First-principles data

Compound, Space group, Functional, Result
CuAuS, Pbcm, hybrid DFT (HSE06), theoretical least direct gap 2.37 eV
GeP4S7, "P-3m1, no. 164", HSE06+D3, theoretical least direct gap 0.42 eV; density 3.39 g/cm³; energy above competing phases 286 meV/atom